Simulation summary

rVV10 predicts that a freestanding sheet of Sn2TiS2Se4 (C2/m, no. 12) (number of layers: 2) has a cleavage energy of 0.4 J/m2.
rVV10 gives a freestanding sheet of Bi2PbS4 (R-3m, no. 166) (number of layers: 2) a cleavage energy of 0.4 J/m2.
HSE06+D3 gives a sheet of BiIn2SbTe6 (Pm) (1 layer) a cleavage energy of 0.2 J/m2.
SevenNet-0+D3(BJ) (machine-learned potential) predicts that a sheet of In3GaSe4 (Pm) (1 layer) has a cleavage energy of 0.3 J/m2.
PET-MAD-S 1.6+D3(BJ) (machine-learned potential) predicts that a freestanding sheet of PdP2S6 (C2, no. 5) (number of layers: 3) has a cleavage energy of 0.3 J/m2.
SevenNet-l3i5+D3(BJ) (machine-learned potential) gives a freestanding sheet of Cd2MgCl6 (C2/m, no. 12) (number of layers: 2) a cleavage energy of 0.2 J/m2.
r²SCAN+rVV10 gives a freestanding sheet of ordered WSe0.5Te1.5 (P21/m, no. 11) (number of layers: 2) a cleavage energy of 0.4 J/m2.
r²SCAN+D3(BJ) gives a freestanding sheet of ordered W0.8Mo0.2S1.2Te0.8 (Cm, no. 8) (number of layers: 2) a cleavage energy of 0.5 J/m2.
r²SCAN+D3(BJ) predicts that a freestanding sheet of NbSe5 (Cmcm, no. 63) (number of layers: 2) has a cleavage energy of 0.3 J/m2.
vdW-DF3-opt2 predicts that a sheet of Sn2PtSe6 (R-3) (1 layer) has a cleavage energy of 0.3 J/m2.
rVV10 gives a freestanding sheet of Pb2MgI6 (C2/m, no. 12) (number of layers: 3) a cleavage energy of 0.3 J/m2.
r²SCAN+D3(BJ) predicts that a sheet of NbTi2Te6 (C2/m) (2 layers) has a cleavage energy of 0.4 J/m2.
r²SCAN+D3(BJ) predicts that a sheet of CaBiBS4 (C2/m) (2 layers) has a cleavage energy of 0.4 J/m2.
PET-OMat-S+D3(BJ) (machine-learned potential) gives a freestanding sheet of PtNa2I6 (R-3, no. 148) (1L) a cleavage energy of 0.3 J/m2.
rVV10 gives a freestanding sheet of ordered MoS1.5Te0.5 (Pmc21, no. 26) (1L) a cleavage energy of 0.5 J/m2.
PET-OMAD-S+D3(BJ) (machine-learned potential) predicts that a sheet of gamma′-GaSe (R-3m) (3 layers) has a cleavage energy of 0.5 J/m2.
HSE06+D3 gives a sheet of InAt3 (C2/m) (2 layers) a cleavage energy of 0.1 J/m2.
r²SCAN+rVV10 predicts that a freestanding sheet of ordered Sn0.5Ge0.5S0.5Te0.5 (Pm, no. 6) (1L) has a cleavage energy of 0.6 J/m2.
r²SCAN+D3(BJ) gives a sheet of Sb4SeTe5 (P2/m) (2 layers) a cleavage energy of 0.3 J/m2.
r²SCAN+D3(BJ) predicts that a freestanding sheet of Al2Se3 (P3m1, no. 156) (1L) has a cleavage energy of 0.4 J/m2.
r²SCAN+D3(BJ) predicts that a freestanding sheet of Al2Mg2S3Te2 (P-3m1, no. 164) (number of layers: 2) has a cleavage energy of 0.3 J/m2.
PET-OMat-S+D3(BJ) (machine-learned potential) gives a sheet of HfS2Br2 (C2/m) (1 layer) a cleavage energy of 0.2 J/m2.
r²SCAN+D3(BJ) gives a sheet of Hf2Ti2VSe10 (C2/m) (1 layer) a cleavage energy of 0.4 J/m2.
HSE06+D3 predicts that a freestanding sheet of MoSSe (Pmma, no. 51) (1L) has a cleavage energy of 0.3 J/m2.
r²SCAN+D3(BJ) gives a freestanding sheet of ordered Hf0.5Ti0.5S0.5Se1.5 (Pm, no. 6) (number of layers: 2) a cleavage energy of 0.4 J/m2.
rVV10 gives a freestanding sheet of Sn2O3 (R-3, no. 148) (1L) a cleavage energy of 0.3 J/m2.
rVV10 gives a freestanding sheet of Sn2HfSe6 (R-3, no. 148) (1L) a cleavage energy of 0.4 J/m2.
r²SCAN+D3(BJ) predicts that a freestanding sheet of W3NbS7Se (Cm, no. 8) (1L) has a cleavage energy of 0.5 J/m2.
r²SCAN+rVV10 gives a freestanding sheet of MoTiSeTe3 (C2/m, no. 12) (1L) a cleavage energy of 0.4 J/m2.
rVV10 gives a freestanding sheet of SbS2 (C2/m, no. 12) (1L) a cleavage energy of 0.6 J/m2.
r²SCAN+rVV10 predicts that a freestanding sheet of ScSbSe3 (R3m, no. 160) (1L) has a cleavage energy of 0.4 J/m2.
rVV10 gives a freestanding sheet of ordered HfS1.5Se0.5 (Pm, no. 6) (number of layers: 2) a cleavage energy of 0.4 J/m2.